compound  method  interface energy [J/m^2]
interface between TaV₂ and Si(111)  r2SCAN  -0.14
interface between Y₃Ge₅ and InAlP₂(001)  r2SCAN  -0.29
interface between CaAl₂ and GaN(0001̄)  r2SCAN  -0.58
interface between Mo₃Os and Si(001)  r2SCAN  0.82